Calculated properties

| Formula | Space group | Theory | Film extinction coefficient at 365 nm | Thin-film refractive index (n) at λ = 365 nm |
|---|---|---|---|---|
| Ti6ON2 | No. 162 | r²SCAN, with independent particles | 2.48 | 2.70 |